{"compound": "BaSbBi", "space_group": "Cmmm", "system": "at 4.5 GPa", "method": "HSE06", "theoretical band gap [eV]": 0.00}
{"compound": "LaNbSi3", "space_group": "P6_3/mmc", "method": "PBEsol", "phonon-limited resistivity at 300 K [μΩ cm]": 53.1}